DFT results

In₂PAs (#6), Pm order with 44% unlike pairs; PET-OMAD-S (machine-learned potential); elastic Debye temperature: 257.4 K
SnSi₇ (#25), on the lattice of GeSi7; r2SCAN; elastic Debye temperature: 531.8 K
In₂GaP₃ (#156); r2SCAN; elastic Debye temperature: 338.9 K
Ni (#225); PBEsol; elastic Debye temperature: 525.2 K; vs expt.: Debye temperature 375 K (coarse-grained)
BAl₃As₃Sb (#46); SevenNet-0 (machine-learned potential); elastic Debye temperature: 311.8 K
GeSi₃ (#156); r2SCAN; elastic Debye temperature: 549.0 K
HfTiC₂ (#123); PBEsol; elastic Debye temperature: 657.2 K
MnS (#36); PBEsol; elastic Debye temperature: 240.3 K; vs expt.: MnS (NaCl type, Fm-3m): Debye temperature 299 K (298 K, diffraction, X-ray Debye-Waller factors)
Ni3Zn (Pm-3m); LDA; elastic Debye temperature: 434.5 K
InGaN₂ (#115); LDA; elastic Debye temperature: 458.4 K
B1 CdS; PBEsol; elastic Debye temperature: 309.4 K; vs expt.: CdS (wurtzite, P63mc): Debye temperature 219 K (0 K)
InAl₂SbAs₂ (#44); PET-OMat-S (machine-learned potential); elastic Debye temperature: 277.9 K
Al₂PAs (#8); PET-OMat-S (machine-learned potential); elastic Debye temperature: 443.3 K
ScInN₂ (#166); PBE; elastic Debye temperature: 598.4 K
Sn₂ZrTiO₆ (#160); MACE-MPA-0 (machine-learned potential); elastic Debye temperature: 265.8 K
SrAl₂HfO₆ (#123); r²SCAN+rVV10; elastic Debye temperature: 713.9 K
SiGe (#164); PBE; elastic Debye temperature: 449.2 K
LiInS2 (P3m1); PBEsol; elastic Debye temperature: 241.5 K
marcasite-type RuAs₂; RPBE; elastic Debye temperature: 454.6 K
face-centered cubic Co; PBE; elastic Debye temperature: 509.6 K; vs expt.: Debye temperature 410 K (cubic)
YLuO₃ (#156); PBE; elastic Debye temperature: 322.5 K
Li₂Ag (#191); PBE; elastic Debye temperature: 235.9 K
Al₂NP (#46); r2SCAN (remark: doubtful); elastic Debye temperature: 677.4 K
InAl₂As₃ (#8); MACE-MPA-0 (machine-learned potential); elastic Debye temperature: 296.2 K